Within harmonic transition-state theory on optB88-vdW//rev-vdW-DF2, the dissociation of adsorbed CHC into adsorbed C2 and H on F-precovered Ru(0001) (11.8 F atoms per nm²) (1.02 nm² of surface per periodic cell) (remark: the same calculation in rev-vdW-DF2 missed its lab check on clean surfaces' barriers; the layer rearranges into a higher form than its reference, and a lower one may exist) is found to have a log10 of the backward rate constant in s⁻¹ (300 °C, per site at unit coverages) of 8.3.

Within harmonic transition-state theory on r2SCAN+rVV10//rev-vdW-DF2, the reaction Hf(CH3)2Cp2* + H* → Hf(CH3)Cp2* + CH4* on Hf/N-terminated HfN(100) (remark: the same calculation in rev-vdW-DF2 missed its lab check on barriers; further bonds break past the saddle) is found to have a log10 of the backward rate constant in s⁻¹ (300 °C, per site at unit coverages) of -8.1.

H2* → 2 H* on MeCp-precovered Rh(211) (2.2 MeCp nm⁻²) (1.78 nm² of surface per periodic cell) was studied in harmonic transition-state theory on optB88-vdW//rev-vdW-DF2 (remark: the same calculation in rev-vdW-DF2 missed its lab check on clean surfaces' barriers; no saddle, as the path falls straight to the products), where its log10 of the backward rate constant in s⁻¹ (300 °C, per site at unit coverages) equals 8.0.

CH3CHCHNCH3* → CH3CCHNCH3* + H* on θ-CuAl2(101) (Al/Cu-terminated) was studied in harmonic transition-state theory on RPBE//rev-vdW-DF2 (remark: the surface itself rearranges), where its log10 of the backward rate constant in s⁻¹ (300 °C, per site at unit coverages) equals 5.4.